TlGaTe2, 2D slab
functional: PBE+D3
remark: doubtful
ionization potential: 4.8 eV

CuMnO2 (P-1), at 2.5 GPa
functional: GGA-PBEsol
m_e*: 0.86 m₀

Li5SbO5 (C2/m), uniaxial strain ∥ [001]: +3%, transverse dimensions constant
functional: GGA-PBE
m_e*: 0.51 m₀

HfTiN2 (P-3m1)
functional: GGA-PBE
E_form: -1.4 eV/atom

SnC (P63mc)
functional: PET-OMAD-S (machine-learned potential)
mean atomic volume: 16 Å³ per atom

TiSnSSe3, 2D slab, uniaxial ε = +1% along the shortest lattice translation
functional: GGA-PBE
a-axis lattice constant: 3.677 angstrom
length of lattice vector b: 6.573 angstrom
average distance from each atom to its closest neighbor: 2.545 angstrom
thickness between the outermost atoms: 3.113 angstrom
distance from tin to the closest atom in its first coordination shell: 2.650 angstrom
maximum first-shell Sn–neighbour separation r_max: 2.853 angstrom

AuInSe2 (P3m1)
functional: GGA-PBE
density of states within about 0.2 eV of the Fermi energy: 0.191 states/eV per atom

PtPdSe4 (P21/c)
functional: HSE03
calculated band gap: 0.6 eV